Ge₂NiPt [Pmn2₁, orthorhombic] by LDA → density of states within about 0.4 eV of the Fermi level 0.312 states/eV per atom
hcp Ir by rev-vdW-DF2 → density of states within about 0.4 eV of the Fermi level 1.187 states/eV per atom
Al₄Cu₂NbTi [P4̄m2, tetragonal] by LAK → density of states within about 0.4 eV of the Fermi level 0.708 states/eV per atom
alpha-Al by PBEsol+SOC → density of states within about 0.4 eV of the Fermi level 0.399 states/eV per atom
MoW₃ [R3̄m, rhombohedral] by PBE → density of states within about 0.4 eV of the Fermi level 0.516 states/eV per atom
Ga2CO [R3m] by PBEsol → density of states within about 0.4 eV of the Fermi level 0.114 states/eV per atom
η-AuSn₄ [Ccce, orthorhombic] by PBE → density of states within about 0.4 eV of the Fermi level 0.461 states/eV per atom
Co₃FeNi₃Ru [P4̄m2, tetragonal], (1,1) superlattice by PBE → density of states within about 0.4 eV of the Fermi level 1.192 states/eV per atom, spin polarisation near the Fermi level -24.68 %, largest spin moment on one atom 2.742 μB
Al₂NbRu₄Ti [P4/mmm, tetragonal], (2,2) superlattice by revPBE (remark: doubtful: the k-mesh, or the interpolation on it, may be too coarse) → density of states within about 0.4 eV of the Fermi level 0.441 states/eV per atom
A15 AuNb₃ by PBE → density of states within about 0.4 eV of the Fermi level 1.196 states/eV per atom
CN₂Nb₂Ta₂ [Pmm2, orthorhombic], (2,2) superlattice by PBEsol (remark: doubtful: the k-mesh, or the interpolation on it, may be too coarse) → density of states within about 0.4 eV of the Fermi level 0.415 states/eV per atom
GePtSiTi [Pm, monoclinic], (1,1) superlattice by PBEsol → density of states within about 0.4 eV of the Fermi level 0.434 states/eV per atom